1. YRhAu₂ (I4̄m2): DFT-PBEsol Debye temperature Θ_D from the average sound velocity 257.5 K